First-principles data

[HSE06] ScAu2AgGa2 [P-3m1], (11-20) surface, 4.4 Å film: calculated band gap = 0.00 eV